Hf0.5Zr0.5O2 (Pca2₁) doped with Ce at 12.5% of the cation sublattice, (001) film at +2% biaxial strain, one quasi-random Hf14Zr14Ce4O64 cell, uniform polarization reversal with oxygen crossing the cation planes, through Pbcm by HSE06 on r2SCAN+rVV10 geometries → computed Eg (at the transition state) 3.47 eV
polar orthorhombic (Pca21) Hf0.5Zr0.5O2 with S on 1.56% of the anion sites, stress-free, one quasi-random Hf16Zr16O63S cell by r2SCAN+rVV10 (remark: not checked against measurements) → bulk modulus (Voigt–Reuss–Hill average) 215 GPa, shear modulus G (VRH) 111 GPa
extra Ir atom in organosilicate glass (SiCOH) with one methyl group to each Si, charge +2, mean over cells' lowest sites by r²SCAN (remark: the glass is a bond-switching model) → Ir Bader charge 0.72 e, net magnetic moment (spin) 1 μB
clean Au(111), ordered monolayer of the sulfonic acid C18H38O3S (R-SO3H → RSO3* + ½ H2, R = octadecyl), 3.43 molecules per nm², 1 per cell by optB88-vdW on rev-vdW-DF2 geometries (remark: not checked against measurements; without the herringbone reconstruction) → energy change per molecule on reaction of the gas with the uncoated surface (negative if energy is released) -2.22 eV
sphalerite (ZnS), point defect Ir(Zn) by r2SCAN with HSE06 band edges (remark: spin-orbit coupling matters here, and is left out; less sure for a partly filled d or f shell; a charge may not be stable; the host's gap may be too narrow) → (-/2-) defect level above the top of the valence band 3.30 eV, (-/2-) defect level below the bottom of the conduction band 0.07 eV
MgZnO2 (Pmc21) with In on 12.5% of the Zn sites (2.6×10²¹ cm⁻³), ordered alloy, periodic array of neutral dopants, at the undoped r2SCAN lattice, no spin-orbit coupling by HSE06 on r2SCAN geometries (remark: not checked against measurements) → dopant scattering strength for electrons 1.88 eV from the band edge at scattering vector 0.96 Å⁻¹, as rms matrix element times cell volume 140 eV Å³
baddeleyite-type HfO2, nearest-neighbor S(O)–Ti(Hf) pair, charge -1, spin 1/2, on the O site with 3 Hf at a mean 2.08 Å, about C1 symmetry, nucleus: O with 1 Ti at 2.02 Å and 3 Hf at 2.10 to 2.20 Å, 2.02 Å from the atom with the most spin by r2SCAN on HSE06 geometries → Voronoi spin population of the atom 0.024 electrons
bulk Al2O3 (R-3c), etch reaction 1/2 Al2O3(s) + 3 HCl(g) + N2H4(g) → AlCl3(N2H4)(g) + 1.5 H2O(g) by ωB97M-V//r2SCAN+rVV10 (remark: only r2SCAN+rVV10 has a lab check's verdict) → overall energy of reaction per atom etched -0.14 eV
Al_4/Ge(100)-p(2×2), clean, asymmetric dimers, lowest form found, unreacted with the surface by r2SCAN+rVV10 (remark: this method missed its lab check; the intact adatom is only metastable) → cluster binding energy per atom vs. separated adatoms on the surface (positive = bound) 0.48 eV
hydroxylated monoclinic ZrO2(-111), with 4.5 bridging OH per nm², Zr atom (in C4H11N2Zr; bonded to 2 N and C, and to 2 O of the surface) of the adsorbed product of the step O-Zr(NMe2)3* → O-Zr(NMe2)(NMeCH2)* + HNMe2 (earlier: Zr(NMe2)4 binds at O-H and loses NMe2 as HNMe2), coverage 0.75 per nm² by HSE06 ΔSCF on r2SCAN+rVV10 geometries (remark: not checked against measurements; the product may have lower forms; less sure for a transition metal in a compound) → Zr 3d5/2 CLS relative to Zr bonded to 4 N in gaseous TDMAZ -0.25 eV
amorphous In-Zn oxide (In:Zn = 1:5), O atom (neighbours Zn at 1.98 Å (which has 4 O), Zn at 2.00 Å (4 O), In at 2.08 Å (5 O), In at 2.29 Å (6 O)), defect-free, quenched sample 5, 1 eV broadening, energy scale calibrated to ZnO's measured peak by r2SCAN with a full core hole (remark: such values missed their lab check; a learned potential made the glass) → onset energy of the oxygen K-edge NEXAFS spectrum at the 0.25 Mb level 531.74 eV, center of mass of the O K-edge XAS spectrum between 528 and 548 eV 538.37 eV, O K-edge XAS peak position (1st of 2 peaks) 533.8 eV, position of the 2nd of 2 oxygen K-edge absorption peaks 537.2 eV
reaction Ru(CH3)Cp(CO)2* → Ru(cyclo[CCHCHCHCH])(CH3)(CO)2* + H* on Ru(0001) precovered with 7.5 NH per nm², 1.59 nm² cell by harmonic transition-state theory on rev-vdW-DF2 (remark: this method missed its lab check on clean surfaces' barriers; the layer has a lower arrangement that the search missed; may be too fast, as any rise to the separated fragments isn't counted) → 200 °C forward rate constant, log10(k/s⁻¹) 10.0, 300 °C forward rate constant, log10(k/s⁻¹) 10.4, 400 °C forward rate constant, log10(k/s⁻¹) 10.6, decadic logarithm of the reactive sticking coefficient at 300 °C in the absence of blocking by the layer 0.0
MoO2(acac)2 adsorbed on Mo(110) precovered with 5.7 CH3 per nm², 1.75 nm² cell, acac: acetylacetonate by rev-vdW-DF2 (remark: this method missed its lab check on clean surfaces; an adsorbed state may be short-lived) → E_ads − E_ads(clean surface), positive if weaker 2.13 eV
gaseous CClBr2I, name: dibromochloroiodomethane by G0W0@ωB97X-D3(BJ)//ωB97X-D3(BJ) (remark: not checked against measurements) → vertical ionization energy from occupied level 10 (counted from the HOMO, degenerate levels as one) 22.5 eV, vertical ionization energy from occupied level 11 (counted from the HOMO, degenerate levels as one) 24.9 eV, vertical ionization energy from occupied level 12 (counted from the HOMO, degenerate levels as one) 25.4 eV, vertical ionization energy from occupied level 13 (counted from the HOMO, degenerate levels as one) 28.1 eV
the sublimation 1/4 Ag4(C10H17N2)4(s) → AgC10H17N2(g) (C10H17N2 has SMILES CC1(C)CC2CC(C)(C)[N-]C2=N1), molecular crystal, space group Fddd, 2 formula units per primitive cell, an ordered model of a disordered crystal by rev-vdW-DF2 (remark: this method missed its lab check on differences between like compounds) → zero-point energy change on sublimation -7.4 kJ/mol
NH3-mediated water attack that cleaves the Si–C bond of Si(OSiH3)(OH)2-CH3 (a molecular model of a low-κ organosilicate) in aqueous solution, 3 further explicit waters, etchant at 1 mol/L, associative path by ωB97M-V/SMD//B3LYP-D4 (remark: this method missed its lab check; the change with temperature is unreliable) → Gibbs energy of activation at 80 °C taken as the largest increase from the reactants or any preceding minimum 164.3 kJ/mol, log10 of the Eyring rate constant per bond (s⁻¹) at 80 °C and 1 M etchant -11.4